CsCl-type AuMg | r2SCAN (remark: without LO-TO splitting) | top zone-centre optical mode 200 cm-1
cubic In (Pm-3m) | revPBE+SOC | electronic DOS in a window of about ±0.2 eV centered on the Fermi energy 0.559 states/eV per atom | mean Fermi speed 12.88 10⁵ m/s
rhombohedral MnVSr3O8 (R3m), biaxially strained by +2% in the (0001) plane | PET-OMat-S (machine-learned potential) | E(ε) − E(0) 4.109 meV per atom | ⟨σ∥⟩ (tension positive) 2.212 GPa
Pb2SbTaO6 (Amm2) | LDA | harmonic mean of the directional hole effective masses 0.478 m_0